First-principles data

Compound	Symmetry	Theory	Remark	Result
tetragonal ordered CuIn0.5Ga0.5Se2	I-42m, No. 121	r2SCAN + SOC	The undoped crystal's own electrons and holes change the coefficient by 10 μV/K or more up to 10¹⁹ per cm³ at 300 K, up to 10¹⁹ at 600 K and up to 10²⁰ at 900 K, and the second set's often at heavier doping and lower temperature too. Those values, of which some even have their sign reversed, hang on the gap, and on giving electrons and holes the same relaxation time. r2SCAN usually makes a gap too narrow. HSE06 gives these bands a gap of 0.78 eV	undoped conductivity over relaxation time (a, 300 K) 0.19 ×10¹⁸ per Ω m s; undoped conductivity over relaxation time (a, 600 K) 0.95 ×10¹⁸ per Ω m s; undoped conductivity over relaxation time (a, 900 K) 2.2 ×10¹⁸ per Ω m s; undoped conductivity over relaxation time (c, 300 K) 0.17 ×10¹⁸ per Ω m s; undoped conductivity over relaxation time (c, 600 K) 0.90 ×10¹⁸ per Ω m s; undoped conductivity over relaxation time (c, 900 K) 2.1 ×10¹⁸ per Ω m s
orthorhombic Li7Sn2	Cmmm, No. 65	r2SCAN + SOC	The undoped crystal's own electrons and holes change the coefficient by 10 μV/K or more up to 10²⁰ per cm³ at 300 K, up to 10²¹ at 600 K and up to 10²¹ at 900 K, and the second set's often at heavier doping and lower temperature too. Those values, of which some even have their sign reversed, hang on the overlap, and on giving electrons and holes the same relaxation time. r2SCAN can close a real gap. HSE06 gives these bands no gap	undoped conductivity over relaxation time (300 K) 120 ×10¹⁸ per Ω m s; undoped conductivity over relaxation time (600 K) 130 ×10¹⁸ per Ω m s; undoped conductivity over relaxation time (900 K) 130 ×10¹⁸ per Ω m s
triclinic ZnGaAlTe2Se2	P1, No. 1	r2SCAN + SOC	-	undoped conductivity over relaxation time (best conducting, 900 K) 0.00013 ×10¹⁸ per Ω m s; undoped conductivity over relaxation time (second, 900 K) 6.4e-05 ×10¹⁸ per Ω m s; undoped conductivity over relaxation time (third, 900 K) 4e-05 ×10¹⁸ per Ω m s
monoclinic Ta2PtSe7	C2/m, No. 12	r2SCAN + SOC	The undoped crystal's own electrons and holes change the coefficient by 10 μV/K or more up to 10²⁰ per cm³ at 300 K, up to 10²¹ at 600 K and up to 10²¹ at 900 K, and the second set's often at heavier doping and lower temperature too. Those values, of which some even have their sign reversed, hang on the overlap, and on giving electrons and holes the same relaxation time. r2SCAN can close a real gap. HSE06 gives these bands no gap	undoped conductivity over relaxation time (best conducting, 300 K) 35 ×10¹⁸ per Ω m s; undoped conductivity over relaxation time (best conducting, 600 K) 35 ×10¹⁸ per Ω m s; undoped conductivity over relaxation time (best conducting, 900 K) 38 ×10¹⁸ per Ω m s; undoped conductivity over relaxation time (second, 300 K) 14 ×10¹⁸ per Ω m s; undoped conductivity over relaxation time (second, 600 K) 12 ×10¹⁸ per Ω m s; undoped conductivity over relaxation time (second, 900 K) 12 ×10¹⁸ per Ω m s
orthorhombic MgCuP	Pnma, No. 62	r2SCAN + SOC	The undoped crystal's own electrons and holes change the coefficient by 10 μV/K or more up to 10¹⁸ per cm³ at 300 K, up to 10¹⁹ at 600 K and up to 10²⁰ at 900 K, and the second set's often at heavier doping and lower temperature too. Those values, of which some even have their sign reversed, hang on the gap, and on giving electrons and holes the same relaxation time. r2SCAN usually makes a gap too narrow. HSE06 gives these bands a gap of 0.50 eV	undoped conductivity over relaxation time (c, 300 K) 0.024 ×10¹⁸ per Ω m s; undoped conductivity over relaxation time (c, 600 K) 0.50 ×10¹⁸ per Ω m s; undoped conductivity over relaxation time (c, 900 K) 1.8 ×10¹⁸ per Ω m s
trigonal SnAs4Se7	P-3m1, No. 164	r2SCAN + SOC	The undoped crystal's own electrons and holes change the coefficient by 10 μV/K or more up to 10¹⁸ per cm³ at 300 K, up to 10¹⁹ at 600 K and up to 10²⁰ at 900 K, and the second set's often at heavier doping and lower temperature too. Those values, of which some even have their sign reversed, hang on the gap, and on giving electrons and holes the same relaxation time. r2SCAN usually makes a gap too narrow. HSE06 gives these bands a gap of 0.42 eV	undoped conductivity over relaxation time (a, 300 K) 0.013 ×10¹⁸ per Ω m s; undoped conductivity over relaxation time (a, 600 K) 0.48 ×10¹⁸ per Ω m s; undoped conductivity over relaxation time (a, 900 K) 1.8 ×10¹⁸ per Ω m s
orthorhombic LuIrSi	Pnma, No. 62	HSE06 + SOC	-	undoped conductivity over relaxation time (a, 300 K) 37 ×10¹⁸ per Ω m s; undoped conductivity over relaxation time (a, 600 K) 40 ×10¹⁸ per Ω m s; undoped conductivity over relaxation time (a, 900 K) 43 ×10¹⁸ per Ω m s; undoped conductivity over relaxation time (b, 300 K) 89 ×10¹⁸ per Ω m s; undoped conductivity over relaxation time (b, 600 K) 91 ×10¹⁸ per Ω m s; undoped conductivity over relaxation time (b, 900 K) 95 ×10¹⁸ per Ω m s
monoclinic NiP2Se6	C2, No. 5	r2SCAN + SOC	The undoped crystal's own electrons and holes change the coefficient by 10 μV/K or more up to 10¹⁸ per cm³ at 300 K, up to 10²⁰ at 600 K and up to 10²¹ at 900 K, and the second set's often at heavier doping and lower temperature too. Those values, of which some even have their sign reversed, hang on the gap, and on giving electrons and holes the same relaxation time. r2SCAN usually makes a gap too narrow. HSE06 gives these bands a gap of 0.56 eV	undoped conductivity over relaxation time (best conducting, 300 K) 0.096 ×10¹⁸ per Ω m s; undoped conductivity over relaxation time (best conducting, 600 K) 1.6 ×10¹⁸ per Ω m s; undoped conductivity over relaxation time (best conducting, 900 K) 4.8 ×10¹⁸ per Ω m s; undoped conductivity over relaxation time (second, 300 K) 0.063 ×10¹⁸ per Ω m s; undoped conductivity over relaxation time (second, 600 K) 1.2 ×10¹⁸ per Ω m s; undoped conductivity over relaxation time (second, 900 K) 4.2 ×10¹⁸ per Ω m s